Relaxed structures from a DFT study of these cases:
- a Si dangling bond (backed by three N) with added S near the interface of Si3N4 on the polar faces of GaN
- a Si dangling bond (backed by three N) near the interface of Si3N4 on the polar faces of GaN

They can include metastable forms and reference structures, such as a clean host or a free molecule. Learned potentials proposed many of the starting structures, and made any amorphous part.

A periodic cell (Ga75H20N146SSi50, net moment 1 μB), relaxed in HSE06:
292
Lattice="11.4786 0 0 -0.4415 11.4701 0 -0.2932 -0.2245 23.9293" pbc="T T T"
H 7.266 10.254 0.023
N 10.159 1.231 0.443
N 0.025 6.628 0.533
N 9.182 4.404 0.682
N 6.99 1.96 0.818
N 3.835 2.702 0.837
N 0.763 3.564 0.83
N 6.133 4.967 0.773
N 2.162 8.856 0.85
N 10.533 9.634 0.79
N 4.301 11.077 0.77
N 1.682 0.428 0.861
N 3.05 5.771 0.908
N 8.297 7.359 0.936
N 5.258 8.109 1.011
N 7.42 10.394 1.01
Ga 8.737 2.496 1.253
Ga 10.129 7.837 1.348
Ga 9.229 10.972 1.32
Ga 6.529 0.258 1.442
Ga 0.401 1.679 1.359
Ga 5.683 3.157 1.424
Ga 10.952 4.873 1.412
Ga 4.748 6.266 1.428
Ga 1.774 7.028 1.371
Ga 0.832 10.179 1.397
Ga 3.374 0.892 1.455
Ga 2.58 4.073 1.47
Ga 7.847 5.561 1.462
Ga 3.897 9.353 1.537
Ga 7.009 8.619 1.605
N 0.351 1.741 3.337
N 8.794 2.503 3.271
N 10.964 4.83 3.334
N 10.102 7.843 3.313
N 9.216 10.938 3.302
N 6.529 0.19 3.4
N 3.473 0.944 3.407
N 5.649 3.256 3.378
N 2.566 3.994 3.413
N 7.873 5.547 3.383
N 4.813 6.311 3.401
N 1.686 7.089 3.359
N 3.897 9.37 3.449
N 0.807 10.121 3.37
N 7.009 8.613 3.501
Ga 1.678 0.449 3.986
Ga 10.089 1.236 3.993
Ga 7.01 1.99 3.957
Ga 3.895 2.729 4.034
Ga 0.798 3.507 3.999
Ga 9.209 4.265 3.982
Ga 6.1 5.026 4.027
Ga 3.019 5.802 3.981
Ga -0.057 6.598 4.018
Ga 8.353 7.328 4.03
Ga 2.11 8.86 4.037
Ga 10.523 9.644 3.979
Ga 7.455 10.431 4.021
Ga 5.225 8.081 4.067
Ga 4.342 11.161 4.07
N 7.004 1.984 5.931
N 9.212 4.271 5.933
N 3.016 5.802 5.949
N 10.522 9.644 5.939
N 1.683 0.455 5.961
N 10.089 1.221 5.957
N 3.897 2.739 5.982
N 0.804 3.508 5.954
N 6.113 5.029 5.967
N -0.071 6.579 5.965
N 8.342 7.339 5.968
N 5.222 8.093 6.001
N 2.122 8.872 5.982
N 7.45 10.415 5.97
N 4.34 11.16 6.01
Ga 6.557 0.208 6.606
Ga 3.44 0.963 6.626
Ga 0.376 1.729 6.623
Ga 8.759 2.49 6.585
Ga 5.67 3.24 6.593
Ga 2.572 4.021 6.599
Ga 10.975 4.785 6.591
Ga 7.881 5.548 6.568
Ga 4.779 6.295 6.601
Ga 1.707 7.08 6.596
Ga 10.101 7.875 6.606
Ga 7 8.622 6.58
Ga 3.89 9.369 6.615
Ga 0.802 10.15 6.623
Ga 9.213 10.91 6.614
N 8.755 2.494 8.537
N 5.663 3.234 8.543
N 10.988 4.788 8.543
N 7.876 5.561 8.504
N 4.784 6.285 8.548
N 1.713 7.084 8.537
N 6.993 8.625 8.523
N 6.544 0.193 8.566
N 3.441 0.964 8.579
N 0.385 1.726 8.595
N 2.573 4.016 8.558
N 10.106 7.902 8.554
N 3.888 9.354 8.554
N 0.811 10.146 8.593
N 9.211 10.907 8.573
Ga 9.202 4.297 9.128
Ga -0.058 6.597 9.139
Ga 8.33 7.351 9.121
Ga 5.23 8.079 9.14
Ga 10.083 1.226 9.193
Ga 6.989 1.978 9.188
Ga 3.893 2.748 9.215
Ga 0.83 3.512 9.238
Ga 6.124 5.014 9.156
Ga 3.009 5.797 9.199
Ga 2.129 8.856 9.22
Ga 7.44 10.394 9.189
Ga 4.314 11.138 9.176
Ga 1.702 0.44 9.282
Ga 10.542 9.677 9.285
N 8.34 7.373 11.035
N 10.06 1.241 11.132
N 9.196 4.336 11.051
N 6.138 4.98 11.107
N 3.002 5.8 11.144
N -0.064 6.63 11.057
N 5.242 8.042 11.076
N 4.275 11.087 11.112
N 6.989 1.961 11.154
N 3.892 2.754 11.169
N 0.825 3.526 11.234
N 2.141 8.829 11.177
N 7.426 10.391 11.158
N 1.714 0.424 11.262
N 10.55 9.739 11.316
Ga 10.957 4.863 11.649
Ga 6.472 0.156 11.709
Ga 8.77 2.561 11.695
Ga 7.868 5.618 11.712
Ga 4.794 6.246 11.704
Ga 10.087 7.893 11.727
Ga 6.994 8.582 11.702
Ga 3.927 9.276 11.745
Ga 0.349 1.71 11.844
Ga 5.662 3.215 11.771
Ga 1.67 7.049 11.813
Ga 3.487 0.959 11.858
Ga 2.601 4.05 11.919
Ga 9.124 10.999 11.861
Ga 0.925 10.101 12.004
H 3.749 1.115 13.443
H 0.206 1.517 13.387
N 6.102 0.012 13.541
N 8.945 2.947 13.545
N 10.793 5.192 13.582
N 8.081 5.765 13.626
N 5.011 6.088 13.599
N 9.99 7.808 13.622
N 6.977 8.266 13.59
N 1.392 7.125 13.735
N 4.052 8.668 13.739
N 2.942 4.273 13.796
N 9.022 -0.002 13.932
N 5.57 3.126 13.867
H -0.019 4.53 14.005
N 1.562 9.808 13.953
H 6.538 3.379 14.089
Si 9.153 4.567 14.073
Si 8.396 7.405 14.141
H 4.259 9.6 14.124
Si 5.489 7.596 14.19
Si -0.226 6.829 14.257
Si 4.545 4.638 14.355
H 0.449 2.651 14.456
Si 2.377 8.33 14.476
H 9.316 10.972 14.483
Si 5.599 1.334 14.573
Si 6.955 11.184 14.609
Si 8.837 1.714 14.708
N 0.551 3.392 15.152
Si 0.894 10.592 15.246
N 7.255 1.374 15.277
Si 2.172 3.905 15.267
N 1.522 0.799 15.501
N 9.203 4.319 15.739
N 10.671 10.645 15.67
N 3.362 2.737 15.842
N 8.465 7.851 15.844
N 4.654 0.462 15.892
N 10.1 1.832 15.904
N 5.691 7.641 15.901
N 6.579 10.17 15.904
N -0.398 6.778 16.005
N 4.695 4.825 16.085
Si 10.612 3.455 16.165
N 2.799 8.03 16.164
Si -0.098 0.801 16.274
Si 3.02 1.174 16.272
H 9.046 5.106 16.353
N 1.942 5.243 16.404
Si 7.036 8.589 16.415
Si 9.8 7.577 16.889
Si 4.372 7.917 16.895
N 1.284 10.021 16.883
Si 5.267 10.858 16.898
H 6.408 2.041 17.041
Si 4.529 3.334 16.973
Si 0.484 5.746 17.146
Si 3.437 5.383 17.203
Si -0.366 10.193 17.289
N 4.24 9.573 17.503
N 11.064 4.208 17.606
Si 2.506 9.156 17.583
N 5.686 2.347 17.699
H 6.8 6.038 17.836
N 2.59 1.351 17.918
N 10.297 8.91 17.927
N -0.14 0.311 17.994
N 6.846 0.118 18.149
N 9.391 6.423 18.077
N 4.054 6.688 18.094
N 7.106 8.786 18.123
N 3.506 3.993 18.203
H 2.043 0.611 18.329
H 8.76 2.134 18.637
N 0.586 6.747 18.572
Si 7.922 5.988 18.789
Si 2.675 2.721 18.935
Si 7.381 10.373 18.855
Si 10.067 3.886 19.044
Si 5.902 1.268 19.123
N 9.653 2.205 19.114
N 8.36 4.426 19.338
N 2.098 8.839 19.314
Si 10.374 0.684 19.413
Si 10.556 6.507 19.364
N 8.985 10.677 19.484
Si 10.105 9.292 19.628
Si 6.516 8.148 19.668
Si 4.256 6.294 19.83
N 4.978 -0.065 19.928
Si 1.584 7.262 19.918
N 1.302 3.027 19.961
N 3.811 2.279 20.119
N 10.93 4.975 20.069
N 4.883 7.986 20.142
N 5.428 4.892 20.171
N 2.543 5.855 20.238
N 7.49 6.876 20.223
N 6.4 2.467 20.334
N 9.889 7.768 20.305
N 6.652 9.768 20.293
Si 7.131 4.016 20.435
N 2.135 0.311 20.49
Si 1.124 4.656 20.603
N -0.029 9.883 20.576
Si 1.716 10.054 20.558
Si 3.769 0.713 20.792
Si 4.903 3.334 20.753
Si 4.794 9.76 20.763
Si 1.133 1.596 21.045
N 10.993 0.934 21.131
H -0.385 10.692 21.096
N 0.686 7.357 21.536
Si 8.682 7.38 21.46
H 0.141 8.217 21.489
N 3.148 9.878 21.636
Si 7.27 10.1 21.897
N 8.37 0.288 22.144
N 7.37 4.253 22.173
N 0.771 4.826 22.314
N 8.232 8.77 22.3
N 4.553 3.55 22.417
N 9.533 6.022 22.353
S 5.209 6.557 22.381
N 5.535 10.146 22.373
H 7.57 0.826 22.491
N 4.057 0.902 22.47
Si 9.81 1.255 22.501
N 1.677 2.294 22.532
N 10.128 3.028 22.523
Si -0.175 6.23 22.633
Si 8.975 4.388 22.836
Si 4.052 10.799 22.945
Si 3.424 2.369 23.045
Si 0.384 3.348 23.038
Si 5.795 4.638 22.961
H 10.164 9.394 23.701
H 1.94 8.635 23.76
H 7.926 7.283 23.857
H 5.018 7.954 23.921

A periodic cell (Ga75H20N146SSi50, charge -1), relaxed in HSE06:
292
Lattice="11.4786 0 0 -0.4415 11.4701 0 -0.2932 -0.2245 23.9293" pbc="T T T"
H 7.241 10.268 0.025
N 10.156 1.232 0.445
N 0.011 6.63 0.531
N 9.169 4.408 0.676
N 6.114 4.989 0.737
N 6.984 1.966 0.829
N 3.829 2.706 0.827
N 0.746 3.56 0.83
N 10.527 9.636 0.792
N 4.299 11.079 0.769
N 1.677 0.429 0.874
N 3.021 5.766 0.949
N 8.287 7.366 0.931
N 2.156 8.857 0.85
N 5.258 8.116 1.01
N 7.413 10.402 1.011
Ga 8.731 2.502 1.24
Ga 10.118 7.837 1.341
Ga 9.222 10.976 1.314
Ga 6.52 0.265 1.438
Ga 3.375 0.895 1.445
Ga 0.392 1.68 1.358
Ga 5.678 3.181 1.392
Ga 10.938 4.876 1.402
Ga 7.823 5.565 1.438
Ga 4.735 6.276 1.387
Ga 1.754 7.031 1.372
Ga 0.828 10.179 1.395
Ga 2.565 4.062 1.468
Ga 3.898 9.35 1.526
Ga 6.998 8.624 1.598
N 0.344 1.742 3.34
N 8.79 2.506 3.269
N 10.957 4.833 3.331
N 10.094 7.845 3.312
N 9.209 10.94 3.301
N 6.524 0.193 3.402
N 3.47 0.946 3.404
N 5.642 3.264 3.363
N 2.556 3.988 3.416
N 7.863 5.55 3.37
N 4.806 6.314 3.39
N 1.673 7.096 3.365
N 3.89 9.372 3.445
N 0.801 10.122 3.372
N 7.003 8.617 3.499
Ga 7.002 1.998 3.942
Ga 1.675 0.452 3.979
Ga 10.082 1.238 3.99
Ga 3.893 2.732 4.025
Ga 0.789 3.509 3.997
Ga 9.199 4.27 3.972
Ga 6.09 5.032 4.014
Ga 3.015 5.803 3.96
Ga -0.066 6.6 4.016
Ga 8.344 7.329 4.021
Ga 2.106 8.862 4.035
Ga 10.517 9.645 3.976
Ga 7.448 10.433 4.016
Ga 5.217 8.079 4.056
Ga 4.336 11.161 4.065
N 6.999 1.987 5.925
N 9.207 4.275 5.929
N 3.013 5.803 5.941
N 10.518 9.646 5.939
N 1.681 0.457 5.96
N 10.085 1.222 5.957
N 3.895 2.741 5.979
N 0.799 3.51 5.955
N 6.108 5.031 5.961
N -0.076 6.58 5.966
N 8.337 7.34 5.965
N 5.218 8.094 5.997
N 2.119 8.874 5.983
N 7.447 10.417 5.969
N 4.336 11.161 6.009
Ga 6.553 0.212 6.601
Ga 3.438 0.966 6.623
Ga 0.373 1.731 6.62
Ga 8.754 2.492 6.579
Ga 5.667 3.243 6.588
Ga 2.57 4.024 6.594
Ga 10.97 4.787 6.589
Ga 7.875 5.55 6.564
Ga 4.774 6.297 6.594
Ga 1.706 7.08 6.592
Ga 10.096 7.876 6.604
Ga 6.995 8.623 6.575
Ga 3.887 9.369 6.613
Ga 0.799 10.151 6.621
Ga 9.209 10.911 6.612
N 8.753 2.496 8.534
N 5.661 3.236 8.541
N 10.987 4.788 8.542
N 7.874 5.563 8.502
N 4.783 6.286 8.546
N 1.713 7.084 8.536
N 6.991 8.626 8.522
N 6.543 0.195 8.564
N 3.44 0.965 8.58
N 0.384 1.727 8.594
N 2.573 4.018 8.556
N 10.104 7.902 8.554
N 3.887 9.354 8.553
N 0.81 10.146 8.592
N 9.21 10.907 8.574
Ga 9.201 4.299 9.126
Ga -0.057 6.598 9.139
Ga 8.329 7.352 9.121
Ga 5.229 8.079 9.142
Ga 10.081 1.227 9.191
Ga 6.987 1.981 9.186
Ga 3.892 2.75 9.218
Ga 0.831 3.513 9.239
Ga 6.122 5.016 9.159
Ga 3.01 5.797 9.202
Ga 2.129 8.856 9.221
Ga 7.438 10.395 9.19
Ga 4.313 11.138 9.178
Ga 1.701 0.439 9.282
Ga 10.541 9.678 9.287
N 9.199 4.338 11.049
N 8.341 7.374 11.035
N 10.06 1.241 11.13
N 6.139 4.981 11.11
N 3.006 5.8 11.148
N -0.06 6.631 11.057
N 5.243 8.042 11.079
N 4.276 11.087 11.112
N 6.99 1.965 11.152
N 3.894 2.755 11.172
N 0.83 3.527 11.235
N 2.145 8.828 11.178
N 7.426 10.392 11.16
N 1.712 0.421 11.258
N 10.551 9.739 11.318
Ga 6.472 0.16 11.711
Ga 8.772 2.563 11.694
Ga 10.961 4.863 11.652
Ga 7.871 5.618 11.716
Ga 4.798 6.247 11.718
Ga 10.09 7.891 11.73
Ga 6.995 8.581 11.709
Ga 0.351 1.71 11.844
Ga 5.662 3.216 11.782
Ga 1.674 7.049 11.821
Ga 3.93 9.276 11.757
Ga 3.484 0.958 11.862
Ga 2.606 4.052 11.935
Ga 9.126 11 11.867
Ga 0.93 10.097 12.012
H 3.717 1.102 13.438
H 0.211 1.523 13.386
N 6.112 0.033 13.542
N 8.954 2.947 13.541
N 10.802 5.188 13.583
N 8.091 5.763 13.627
N 5.022 6.09 13.611
N 9.997 7.803 13.622
N 6.982 8.261 13.594
N 1.4 7.121 13.741
N 4.061 8.667 13.747
N 2.95 4.287 13.809
N 9.034 -0.003 13.928
N 5.578 3.131 13.876
H -0.01 4.526 14.009
N 1.572 9.797 13.956
H 6.547 3.387 14.09
Si 9.163 4.564 14.077
Si 8.403 7.404 14.148
H 4.261 9.596 14.142
Si 5.496 7.597 14.211
Si -0.219 6.826 14.264
Si 4.551 4.647 14.381
H 0.477 2.662 14.469
Si 2.389 8.318 14.496
H 9.327 10.971 14.483
Si 5.623 1.347 14.594
Si 6.965 11.189 14.609
Si 8.855 1.716 14.709
N 0.569 3.405 15.163
Si 0.908 10.587 15.248
N 7.278 1.378 15.281
Si 2.19 3.922 15.293
N 1.537 0.795 15.488
N 9.213 4.312 15.74
N 10.684 10.645 15.666
N 3.378 2.737 15.835
N 8.475 7.851 15.844
N 4.669 0.467 15.888
N 10.123 1.832 15.892
N 5.699 7.641 15.917
N 6.585 10.17 15.892
N -0.393 6.772 16.006
N 4.699 4.831 16.108
Si 10.626 3.455 16.173
N 2.813 8.013 16.178
Si -0.078 0.8 16.269
Si 3.033 1.176 16.267
H 9.045 5.093 16.36
N 1.964 5.252 16.43
Si 7.046 8.594 16.418
Si 9.805 7.572 16.896
Si 4.387 7.887 16.946
N 1.295 10.012 16.879
Si 5.275 10.853 16.9
Si 4.532 3.335 16.989
H 6.423 2.052 17.065
Si 0.497 5.746 17.154
Si 3.453 5.394 17.272
Si -0.354 10.192 17.288
N 4.244 9.575 17.487
N 11.073 4.21 17.61
Si 2.52 9.148 17.587
N 5.687 2.343 17.71
H 6.815 6.036 17.819
N 2.589 1.338 17.908
N 10.305 8.911 17.924
N -0.122 0.316 17.987
N 6.852 0.118 18.141
N 9.393 6.422 18.084
N 7.135 8.805 18.117
N 3.489 3.966 18.202
N 4.076 6.687 18.167
H 2.055 0.589 18.316
N 0.583 6.756 18.569
H 8.712 2.147 18.788
Si 7.916 5.985 18.792
Si 2.683 2.699 18.94
Si 7.402 10.389 18.851
Si 10.069 3.893 19.048
Si 5.905 1.256 19.134
N 9.672 2.211 19.107
N 8.369 4.426 19.343
N 2.097 8.835 19.313
Si 10.391 0.689 19.407
Si 10.561 6.507 19.371
N 9.009 10.688 19.47
Si 10.111 9.293 19.626
Si 6.519 8.182 19.658
N 4.983 -0.091 19.924
Si 1.605 7.242 19.906
N 1.321 3.014 19.975
N 3.847 2.234 20.088
N 5.479 4.783 20.07
N 10.944 4.974 20.07
Si 4.347 6.293 20.059
N 4.892 8.077 20.094
N 2.531 5.824 20.234
N 7.471 6.887 20.215
N 9.88 7.771 20.304
N 6.694 9.794 20.293
N 6.454 2.406 20.36
Si 7.108 4.013 20.415
N 2.135 0.301 20.487
Si 1.145 4.656 20.606
N -0.026 9.877 20.581
Si 1.721 10.042 20.561
Si 4.939 3.287 20.728
Si 3.774 0.683 20.788
Si 4.81 9.752 20.755
Si 1.139 1.587 21.049
N 10.999 0.93 21.136
H -0.381 10.69 21.096
N 0.684 7.35 21.53
Si 8.666 7.379 21.453
H 0.143 8.211 21.482
N 3.15 9.877 21.641
Si 7.274 10.1 21.902
N 8.381 0.286 22.14
N 7.335 4.304 22.163
N 0.763 4.819 22.32
N 9.525 6.023 22.346
S 4.894 6.521 22.328
N 8.221 8.759 22.317
H 7.563 0.85 22.388
N 4.547 3.523 22.385
N 5.544 10.16 22.372
N 4.043 0.891 22.469
Si 9.808 1.258 22.493
N 1.665 2.284 22.541
N 10.105 3.029 22.52
Si -0.182 6.226 22.62
Si 8.941 4.397 22.824
Si 5.721 4.707 22.904
Si 4.054 10.793 22.938
Si 3.421 2.367 23.03
Si 0.368 3.344 23.033
H 10.159 9.393 23.702
H 1.934 8.63 23.761
H 7.925 7.31 23.852
H 5.005 7.893 23.912

A periodic cell (Ga75H20N146SSi50, charge +2, net moment 1 μB), relaxed in HSE06:
292
Lattice="11.4786 0 0 -0.4415 11.4701 0 -0.2932 -0.2245 23.9293" pbc="T T T"
H 7.285 10.359 0.01
N 10.133 1.216 0.436
N 0.002 6.626 0.526
N 9.171 4.398 0.688
N 6.12 5.023 0.737
N 1.669 0.43 0.846
N 6.967 1.977 0.799
N 3.791 2.702 0.847
N 0.73 3.551 0.834
N 2.156 8.867 0.836
N 10.523 9.636 0.784
N 4.29 11.09 0.791
N 8.283 7.372 0.918
N 3.026 5.779 1.043
N 5.256 8.134 0.982
N 7.413 10.421 1.005
Ga 8.716 2.495 1.26
Ga 9.222 10.973 1.338
Ga 0.369 1.658 1.369
Ga 5.668 3.18 1.401
Ga 10.926 4.869 1.425
Ga 4.822 6.311 1.445
Ga 1.678 7.098 1.399
Ga 10.104 7.849 1.353
Ga 0.813 10.192 1.405
Ga 6.531 0.285 1.465
Ga 3.345 0.887 1.487
Ga 2.514 3.983 1.505
Ga 7.85 5.575 1.457
Ga 3.89 9.361 1.545
Ga 7.011 8.648 1.59
N 0.343 1.744 3.336
N 8.784 2.508 3.264
N 10.955 4.836 3.335
N 1.682 7.09 3.344
N 10.097 7.849 3.307
N 9.211 10.943 3.304
N 6.521 0.203 3.405
N 3.46 0.954 3.416
N 5.637 3.273 3.352
N 2.553 4.016 3.41
N 7.86 5.558 3.37
N 4.789 6.321 3.38
N 3.889 9.379 3.443
N 0.802 10.126 3.365
N 6.999 8.624 3.481
Ga 1.666 0.455 4.008
Ga 10.078 1.242 4.004
Ga 7 2.006 3.964
Ga 3.897 2.738 4.041
Ga 0.775 3.51 4.016
Ga 9.194 4.27 3.986
Ga 6.095 5.031 4.027
Ga 3.009 5.813 4.02
Ga -0.076 6.601 4.027
Ga 8.343 7.34 4.03
Ga 2.106 8.876 4.047
Ga 10.517 9.651 3.989
Ga 7.449 10.441 4.029
Ga 5.222 8.101 4.072
Ga 4.337 11.172 4.082
N 6.999 1.999 5.925
N 9.209 4.281 5.927
N 10.522 9.654 5.936
N 1.681 0.465 5.965
N 10.087 1.232 5.955
N 3.895 2.753 5.975
N 0.804 3.517 5.953
N 6.107 5.042 5.955
N 3.014 5.812 5.954
N -0.07 6.588 5.959
N 8.339 7.35 5.958
N 5.221 8.101 5.993
N 2.121 8.879 5.977
N 7.448 10.426 5.967
N 4.337 11.171 6.01
Ga 6.556 0.222 6.61
Ga 3.439 0.976 6.634
Ga 0.372 1.738 6.634
Ga 8.756 2.5 6.59
Ga 5.667 3.252 6.599
Ga 2.57 4.027 6.613
Ga 10.972 4.794 6.596
Ga 7.88 5.559 6.567
Ga 4.781 6.307 6.609
Ga 1.703 7.093 6.608
Ga 10.098 7.886 6.606
Ga 7.002 8.634 6.583
Ga 3.889 9.38 6.62
Ga 0.799 10.16 6.631
Ga 9.212 10.921 6.619
N 8.759 2.505 8.536
N 5.665 3.246 8.541
N 10.994 4.796 8.539
N 7.882 5.571 8.496
N 4.788 6.295 8.544
N 1.717 7.095 8.537
N 10.112 7.913 8.545
N 7.001 8.637 8.518
N 6.548 0.208 8.562
N 3.445 0.98 8.579
N 0.39 1.74 8.595
N 2.578 4.026 8.559
N 3.892 9.367 8.552
N 0.815 10.16 8.589
N 9.217 10.92 8.571
Ga 9.207 4.306 9.128
Ga -0.056 6.606 9.134
Ga 8.339 7.36 9.115
Ga 5.238 8.09 9.132
Ga 10.09 1.238 9.197
Ga 6.995 1.993 9.191
Ga 3.898 2.762 9.227
Ga 0.837 3.523 9.248
Ga 6.132 5.024 9.153
Ga 3.013 5.806 9.2
Ga 2.13 8.87 9.216
Ga 7.445 10.412 9.185
Ga 4.32 11.156 9.176
Ga 1.707 0.454 9.284
Ga 10.546 9.688 9.283
N 9.209 4.343 11.048
N -0.057 6.637 11.047
N 8.358 7.379 11.026
N 10.077 1.253 11.135
N 6.152 4.991 11.099
N 3.01 5.81 11.142
N 5.258 8.052 11.063
N 4.286 11.108 11.109
N 7 1.979 11.155
N 3.904 2.772 11.183
N 0.843 3.54 11.243
N 2.144 8.846 11.168
N 7.435 10.413 11.152
N 1.723 0.441 11.255
N 10.558 9.749 11.311
Ga 10.97 4.872 11.646
Ga 6.481 0.176 11.707
Ga 8.785 2.569 11.695
Ga 7.883 5.624 11.703
Ga 4.805 6.253 11.68
Ga 10.104 7.902 11.721
Ga 7.017 8.599 11.671
Ga 3.936 9.292 11.706
Ga 5.675 3.233 11.773
Ga 1.674 7.06 11.789
Ga 3.492 0.974 11.867
Ga 0.365 1.725 11.853
Ga 2.617 4.068 11.941
Ga 9.139 11.011 11.851
Ga 0.929 10.125 11.995
H 3.724 1.13 13.449
H 0.249 1.534 13.402
N 6.128 0.071 13.548
N 8.981 2.946 13.546
N 10.818 5.192 13.583
N 8.1 5.759 13.62
N 5.036 6.105 13.576
N 10.013 7.806 13.617
N 7.016 8.284 13.558
N 1.398 7.141 13.708
N 4.07 8.697 13.683
N 2.976 4.306 13.83
N 9.049 0.013 13.935
N 5.601 3.166 13.898
N 1.569 9.847 13.948
H 0.009 4.531 13.998
H 6.574 3.427 14.094
Si 9.18 4.566 14.07
Si 8.42 7.398 14.113
Si 5.515 7.624 14.109
H 4.275 9.633 14.061
Si -0.207 6.827 14.253
Si 4.578 4.682 14.378
Si 2.379 8.364 14.401
H 0.527 2.672 14.484
H 9.338 10.974 14.478
Si 5.654 1.392 14.589
Si 6.983 11.218 14.602
Si 8.882 1.725 14.717
N 0.604 3.417 15.18
N 7.3 1.398 15.308
Si 2.215 3.956 15.306
Si 0.929 10.587 15.285
N 1.555 0.791 15.592
N 9.238 4.306 15.737
N 10.7 10.63 15.688
N 5.713 7.674 15.814
N 8.482 7.827 15.824
N 4.696 0.537 15.908
N 10.143 1.827 15.922
N 3.405 2.802 15.906
N 6.602 10.194 15.891
N -0.384 6.753 16.016
N 4.735 4.903 16.131
N 2.804 8.068 16.069
Si 10.652 3.45 16.166
Si -0.086 0.771 16.324
Si 3.057 1.231 16.311
Si 7.059 8.595 16.337
H 9.067 5.083 16.358
N 1.988 5.287 16.459
Si 4.378 8.071 16.702
Si 9.79 7.523 16.886
N 1.283 9.963 16.93
Si 5.28 10.896 16.863
H 6.448 2.104 17.042
Si 4.577 3.411 17.024
Si 3.487 5.496 17.248
Si 0.497 5.73 17.164
Si -0.371 10.133 17.299
N 4.244 9.63 17.464
N 11.083 4.181 17.625
Si 2.519 9.08 17.599
N 5.757 2.406 17.74
H 6.826 5.915 17.784
N 10.269 8.857 17.931
N -0.184 0.229 18.04
N 2.636 1.428 17.961
N 3.977 7.011 18.023
N 9.385 6.367 18.086
N 7.058 8.702 18.059
N 6.859 0.059 18.173
N 3.575 4.103 18.27
H 2.068 0.697 18.366
H 8.829 2.079 18.49
N 0.597 6.701 18.615
Si 7.919 5.876 18.774
Si 7.29 10.234 18.866
Si 2.696 2.811 18.967
Si 10.079 3.817 19.05
Si 6.005 1.277 19.09
N 9.636 2.135 19.106
N 4.794 7.049 19.214
N 2.154 8.771 19.345
Si 10.304 0.598 19.429
N 8.364 4.336 19.354
Si 10.55 6.455 19.377
Si 6.331 7.885 19.424
N 8.875 10.563 19.544
Si 10.065 9.217 19.624
N 4.939 0.075 19.872
N 1.254 2.991 19.949
Si 1.64 7.176 19.933
N 10.9 4.925 20.095
N 3.725 2.339 20.231
N 5.509 4.554 20.234
N 7.395 6.794 20.184
N 6.367 9.496 20.246
N 2.527 5.702 20.277
N 9.845 7.701 20.315
N 6.511 2.26 20.436
Si 4.323 5.808 20.358
N 2.088 0.263 20.476
Si 7.151 3.892 20.458
Si 1.703 10.009 20.512
Si 1.07 4.591 20.63
N -0.043 9.818 20.551
Si 3.679 0.749 20.774
Si 4.831 10.157 20.808
Si 5.016 3.077 20.899
Si 1.079 1.563 21.021
N 10.951 0.875 21.13
H -0.396 10.621 21.083
Si 8.603 7.299 21.413
N 0.7 7.307 21.531
H 0.162 8.171 21.453
N 3.237 9.894 21.577
Si 7.243 10.016 21.861
N 8.377 0.187 22.122
N 7.349 4.252 22.191
N 9.5 5.988 22.348
S 4.889 6.546 22.286
N 8.126 8.669 22.269
H 7.563 0.715 22.448
N 0.747 4.797 22.351
N 5.575 10.361 22.377
N 3.977 0.898 22.46
Si 9.787 1.202 22.498
N 1.619 2.264 22.523
N 10.09 2.989 22.518
N 4.578 3.482 22.503
Si -0.21 6.209 22.624
Si 8.955 4.362 22.85
Si 5.77 4.666 22.927
Si 0.328 3.31 23.042
Si 4.053 10.855 22.995
Si 3.354 2.357 23.06
H 1.919 8.64 23.747
H 10.176 9.406 23.694
H 7.935 7.309 23.838
H 4.99 7.956 23.894
